Within HSE06, Ge₉Si (space group I-4m2, No. 119) is found to have a calculated lowest direct bandgap of 0.95 eV.
ZnGa₂O₄ spinel (element: Ga) was studied in an NMR calculation (GIPAW in PBEsol), where its largest span (σ_33 − σ_11) of the ⁷¹Ga chemical shielding tensor equals 69 ppm.
Within r²SCAN, KBe₂Bi₂ (space group I4/mmm, No. 139) is found to have a net magnetic moment μ of 0.00 μB/atom.
GaCr₂Te₄ (space group Fd-3m, No. 227) was studied in GGA-PBEsol, where its electron-phonon resistivity at 300 K along the direction of highest conductivity equals 93.18 micro-ohm cm, its average current spin polarisation with electron–phonon scattering alone equals -26 %, its unsigned mean current spin polarisation with phonon scattering alone equals 26 % and its max. current spin polarization P_max over all directions (e–ph scattering only) equals 26 %.
Ca₂AlGeO₆ (space group P2₁/c, No. 14) was studied in G0W0@r²SCAN, where its G0W0/r2SCAN relative band narrowing at E_F equals 6 %, its occupied bandwidth from G₀W₀ on top of r²SCAN equals 7.67 eV and its quasiparticle renormalization factor Z at E_F from G₀W₀ on top of r²SCAN equals 0.47.
LaScPd2Bi2 (space group R3m) was studied in GGA-PBEsol, where its net magnetic moment μ equals 0.00 μB/atom.
CaB₃C₃ (space group R32, No. 155) was studied in r²SCAN, where its mean atomic volume equals 11.9 A^3/atom.
the HgIn₆Te₄(-111) surface (space group P-1, No. 2) was studied in r²SCAN+rVV10, where its surface energy equals 0.36 J m⁻².
Within r²SCAN, the Ba₂HgO₄(211) surface (space group I4/mmm, No. 139) is found to have a surface energy of 0.67 J m⁻².
Within r²SCAN+rVV10, KGaSb₄ (space group Pnma, No. 62) is found to have a crystal density of 5.08 g/cm^3 and a crystal binding energy relative to isolated atoms of 2.83 eV per atom.
Within r²SCAN+rVV10, the MgCdCl₄(0001) surface (space group R-3m, No. 166) is found to have a surface energy of 0.10 J m⁻².
CuHgCd2AlTe5 (space group P1) was studied in r²SCAN+rVV10, where its calculated lowest direct bandgap equals 0.84 eV.